Crystal & Symmetry & Case & Theory & Remark & Result \\
\hline
Y4RuCu3 & P4/mmm & (110) surface, 7.2 Å film & r²SCAN+SOC & - & near-Fermi-level density of states (DOS, window half-width ≈ 0.2 eV) 0.766 states/eV per atom \\
Sc-Pt-Ag compound Sc3Pt2Ag3 & P-62m & (10-10) face, 12.5 Å film & SG4 & doubtful: it includes the strain energy of another functional's geometry & γ_surf 1.9 J/m^2 \\
GaB4As5 & Imm2 & (100) surface, 6.9 Å film & DFT-r2SCAN & - & average nearest-neighbour interatomic distance 2.076 angstrom; film thickness t from the outermost nuclear positions 5.874 angstrom; smallest interatomic separation 2.013 angstrom \\
ruthenium platinum nickel silicide RuPtNi2Si8 & P-1 & neutral antisite Ni on the Si sublattice (NiSi) (next to 3 Ni, 1 Ru and 6 Si), 36-atom cell & DFT-HSE06 & - & near-Fermi-level density of states (DOS, window half-width ≈ 0.4 eV) 0.226 states/eV per atom \\
Co-Pt compound Co2Pt & C2/m & (100) face, 7.7 Å film & DFT-HSE06 & - & net magnetization 1.6 μB per atom \\
Ba8Sb5Te & I-4 & neutral Ba vacancy (site 1 of 2), 28-atom cell & HSEsol & - & near-Fermi-level density of states (DOS, window half-width ≈ 0.4 eV) 0.707 states/eV per atom \\
ZrTa2Ir9 & P4/mmm & neutral Ir vacancy (site 2 of 4), 24-atom cell & OFR2 & - & near-Fermi-level density of states (DOS, window half-width ≈ 0.4 eV) 0.623 states/eV per atom \\
Rh-Ni compound Rh7Ni2 & P-31m & Pt atom occupying a Ni lattice site (PtNi), 1 in 6 & DFT-r2SCAN & - & cell length a 4.614 angstrom; cell length c 6.520 angstrom; average nearest-neighbor distance at the 12-coordinate dopant site 2.684 angstrom; change in average atomic volume 1.120 % \\
Cr4Ru8BeSn3 & Pm-3m & - & DFT-PBEsol & not the ground state & mixing energy relative to CrRu2Sn and CrRu2Be in the Fm-3m structure 44.88 meV/atom; VRH shear modulus G 102.4 GPa; aggregate Young's modulus Y (VRH) 269.0 GPa; highest Γ-point phonon frequency of the simulation cell 375.1 cm⁻¹; ν_VRH 0.313; longitudinal sound velocity vl (polycrystalline) 6.025 km s⁻¹ \\
Y-Zr-Ga compound YZr2Ga & Cmcm & (110) face, 12.5 Å film & r²SCAN+SOC & - & WF 3.1 eV \\
delta′-strontium metasilicate & P21/c & - & BLYP & - & calculated widest gap in the density of states around EF 4.955 eV; calculated highest occupied to lowest unoccupied eigenvalue gap 4.955 eV \\
Ta-W-Mo compound TaWMo3 & Cm & - & EAM (force field) & - & VRH shear modulus G 117.0 GPa; aggregate Young's modulus Y (VRH) 306.2 GPa; ν_VRH 0.308; longitudinal sound velocity vl (polycrystalline) 5.598 km s⁻¹; polycrystalline transverse sound velocity 2.950 km s⁻¹; θD from the mean sound velocity 388.8 K \\